With r2SCAN+rVV10, we obtain for SiMe3(NMe2) adsorbed on Ge(100)-(2×1), with one SH and one H on each dimer, and every SH on the same side of the row (coverage 0.78 × 10¹⁴ cm⁻², molecular state) (remark: at best metastable, as a reacted form is lower in r2SCAN+rVV10) a net Bader charge of the adsorbate of 0.10 e and a vacuum-level change caused by the adsorbate of -0.66 eV.

With ωB97M-V/SMD//B3LYP-D4, we obtain for the second intermediate in the aqueous cleavage of the Si-O bond of Si(NH2)3-OSiH3 (a cluster model of silicon oxynitride) by H3PO4 with H3O⁺ (3 further explicit waters, etchant at 1 mol/L, its parts already together, associative path; at this point: adduct) a Si-O Wiberg bond order (bond to the leaving group) of 0.76, a net atomic charge of the silicon centre from intrinsic atomic orbitals of 1.84 e and a partial charge on the leaving oxygen from intrinsic atomic orbital analysis of -1.00 e.